Calculated properties

Formula  Case  Theory  Remark  Result
polar orthorhombic (Pca21) Hf0.5Zr0.5O2 with Sc on 12.5% of the cation sites and Ta on 12.5% of the cation sites  stress-free, one quasi-random Hf12Zr12Sc4Ta4O64 cell  HSE06  not checked against measurements  calculated Eg (counting any defect levels) 5.27 eV
gas-phase ion-pair formation e⁻ + In(CH2Ph)Cl2 → In(CH2Ph)Cl⁺ + Cl⁻ + e⁻  -  B2GP-PLYP-D3(BJ)//ωB97X-D3(BJ)  not checked against measurements  thermodynamic energy threshold E_thr at 0 K 6.98 eV